DFT results

- gas-phase reaction [Zn(acac)2]2 → 2 Zn(acac)2, acac: acetylacetonato: PBE0-D3(BJ) (remark: not checked against measurements; the dimer is a loose pair) dissociation enthalpy at 298 K 50.5 kJ/mol, reaction entropy at 298 K and 1 bar 202 J/(mol K)
- amorphous In-Ga-Zn oxide (In:Ga:Zn = 1:3:2), In atom (with a share of the trapped electrons; neighbours O at 2.07, 2.20, 2.28 and 2.44 Å; nearest metal Ga at 2.57 Å; 2.84 Å from the defect) at interstitial H (charge -1; as a hydroxyl; nearest metals Ga at 2.4 Å, Ga at 2.5 Å, Zn at 2.6 Å, Zn at 2.7 Å and In at 2.8 Å): r2SCAN meta-GGA (remark: not checked against measurements; a learned potential made the glass; metals trap two of the electrons, and in HSE06 such forms are almost never as stable as charge +1; without the cell's charged background, about 0.2 eV higher per unit of positive charge; with the core hole its sign may differ) initial-state In 1s binding-energy shift (relative to its element's mean in the defect-free film) 0.24 eV, initial-state In 1s binding-energy shift (relative to the same atom without the defect) 0.27 eV
- a-GaZnO (Ga:Zn = 1:5), Ga atom (neighbours O at 1.82, 1.83, 1.88 and 1.91 Å; nearest metal Zn at 2.75 Å; 4.31 Å from the defect) at an O vacancy holding one H (charge 0; as H on metal; the missing O was bonded to 2 Ga and 1 Zn; nearest metals Ga at 1.9 Å, Ga at 2.0 Å, Ga at 2.5 Å, Zn at 2.5 Å and Zn at 3.1 Å): HSE06 on r2SCAN geometries (remark: not checked against measurements; a learned potential made the glass; this method's Ga and In couplings were 30 to 70% too small in two measured radicals; the isotropic part lacks core polarization; this form is never the stable one in HSE06) isotropic ⁶⁹Ga hyperfine coupling -29.4 MHz, principal ⁶⁹Ga hyperfine value (smallest in size) -29.1 MHz, principal ⁶⁹Ga hyperfine value (middle in size) -29.4 MHz, principal ⁶⁹Ga hyperfine value (largest in size) -29.6 MHz
- O_i near the a-HfO₂/a-In₃GaZn₂O₈ interface, 1.8 Å into the amorphous In3GaZn2O8 from interface 1, bonded to 1 Hf + 1 O at charge +2, bonded to 1 Hf + 2 Zn at charge -2: HSE06 hybrid DFT (remark: one site in one model; its depth differs with its charge; this method missed its lab check) isotropic O-17 hyperfine coupling of the atom with the most spin (charge state -1) -48.8 MHz
- fluorite CaF₂, Vac(Ca)-Vac(F) associate, charge -1, atom: F with 3 Ca at 2.24 to 2.25 Å, 2.6 Å from the defect: HSE06 ΔSCF on r2SCAN geometries (remark: such values missed their lab check, which had only other elements) core-level F 1s binding-energy shift (relative to the perfect crystal) -1.28 eV
- amorphous InGaZnO4 of low density (5.53 g/cm³): r2SCAN meta-GGA (remark: a learned potential made the glass) share of O atoms with coordination number 2 1 %, share of O atoms with coordination number 3 56 %, share of O atoms with coordination number 4 43 %, share of O atoms with coordination number 5 0 %
- the aqueous cleavage of the Zn-O bond of Zn(OH)(H2O)2-OZn(OH)(H2O)2 (a cluster model of an oxide of In, Ga, Zn or Sn, such as IGZO or ITO) by HBr, 3 further explicit waters, etchant at 1 mol/L, its parts already together, a path on which the metal first binds the new group: r2SCAN-D4/SMD//B3LYP-D4 (remark: this method missed its lab check; includes the metal's uptake of water; the metal may hold too few waters; forms with a further bridge, which can be much lower, were left out) Gibbs energy of the reactant complex relative to the separated reactants (25 °C) -60.4 kJ/mol, Gibbs energy of the first transition state relative to the separated reactants (Zn-Br forms and Zn-O breaks, 25 °C) -42.7 kJ/mol, Gibbs energy of the intermediate relative to the separated reactants (with the bond whole and a new group other than water on the metal, 25 °C) -86.9 kJ/mol, Gibbs energy of the second transition state relative to the separated reactants (Zn-O forms and Zn-O breaks, 25 °C) -50.8 kJ/mol, Gibbs energy of the product complex relative to the separated reactants (25 °C) -76.5 kJ/mol
- pristine W(110), reaction Hf(NMe2)4 → Hf(NMe2)3* + NMe2* (Hf(NMe2)4 = tetrakis(dimethylamido)hafnium) at a full inhibitor layer of ethanol (bound by EtOH → C2H5O* + ½ H2; 6.7 per nm²), supercell area of 1.48 nm²: rev-vdW-DF2//r2SCAN+rVV10 (remark: not checked against measurements; a higher saddle may lie on the way; the inhibitors move aside, over an unknown barrier) transition-state energy (relative to the separated reactants) 3.48 eV, activation barrier (from the adsorbed state) 4.08 eV, shift of the transition-state energy by the inhibitor (inhibited less uninhibited surface, each at its best site) 6.48 eV
- H diffusing along the Rh(111)/TiN(111) CSL interface (N termination), 16:13 lattice match, 13.9° rotation, strains of -0.4% and -0.4% in TiN: DFT (PBEsol) (remark: the same calculation in r2SCAN missed its lab check; an idealized interface) segregation energy from its most stable site in bulk Rh (negative if bound) -0.01 eV
- WOI adsorbed on Si-terminated tetragonal WSi2(112): r2SCAN+rVV10//rev-vdW-DF2 (remark: the same calculation in rev-vdW-DF2 missed its lab check) adsorption energy (negative if bound) -6.46 eV, formation energy (against W(s), HI(g), H2O(g) and H2(g)) -2.39 eV
- beta-Si3N4 (P63/m), C on Si's site next to a vacancy of N, in its lowest form at each charge: HSE06 hybrid DFT (remark: the supercell may bias an open shell's anisotropy; not checked against measurements) slope of the formation energy with tensile biaxial strain in the (001) plane (charge 0) 172 meV/%, slope of the formation energy with tensile strain under uniaxial stress along [100] (charge 0, minimum over orientations) -53 meV/%, slope of the formation energy with tensile strain under uniaxial stress along [100] (charge 0, maximum over orientations) 212 meV/%
- RuAl (Pm-3m), Zn on Al's site: PBEsol on r2SCAN geometries (remark: not checked against measurements) solution energy (against bulk Zn and bulk Al) 1.63 eV
- amorphous Ta₂O₅ with 4.7 OH per 100 Å² of surface, reaction Ru(tmm)(CO)3 → Ru(tmm)(CO)2* + CO (Ru(tmm)(CO)3 = tricarbonyl(trimethylenemethane)ruthenium) at a full inhibitor layer of ethanol (bound by EtOH + OH* → C2H5O* + H2O; 4.7 per nm²), less one molecule per cell,, in-plane cell area 1.27 nm², pressure of the gas 10 Pa: transition-state theory on rev-vdW-DF2//r2SCAN+rVV10 (remark: not checked against measurements; a higher saddle may lie on the way; from a constrained structure, not a true saddle; one patch of a glass that a learned potential made; the constraint may raise the top; the slab has a lower form; with estimated vibrations) log10 of the rate constant of the reaction from the adsorbed state in s⁻¹ (250 °C) -21.0
- the product complex of the gas-phase ligand exchange Ir(CH2CHCH2)(CO)3 + Si2H6 → IrH(CO)3 + CH2CHCH2SiH2SiH3, singlet: ωB97X-D3(BJ) Si-C distance (bond that the reaction forms) 1.88 Å, Si-C Mayer bond order (bond that the reaction forms) 1.06
- otherwise clean Si(001)-2×1, strained by +3.0% in its plane, reaction SiH2* → SiH* + H* (decomposition of an adsorbed fragment; the group's H moves to a surface Si atom that is bonded to its site) bridging neighbouring atoms of two dimers in one row (Si and Si), 2.51 nm² cell: r2SCAN+rVV10 (remark: this method missed its lab check on barriers; a bare dimer is flat rather than buckled in some state; a state with two lone dangling bonds may have a lower, spin-polarized form; on this stretched face a flat dimer may be lower; the reference surface isn't in its lowest form) activation barrier (from the start of the path) 0.95 eV, reverse barrier 0.81 eV, overall barrier (largest rise from any state to a later one) 0.95 eV
- amorphous In-Ga-Zn oxide (In:Ga:Zn = 1:3:6), O atom (neighbours Ga at 1.84 Å (which has 4 O), Zn at 2.11 Å (4 O), Zn at 2.17 Å (4 O), In at 2.19 Å (5 O)), defect-free, quenched sample 1: r2SCAN meta-GGA (remark: not checked against measurements; a learned potential made the glass) initial-state O 1s binding-energy shift (relative to its element's mean in the defect-free film) 0.00 eV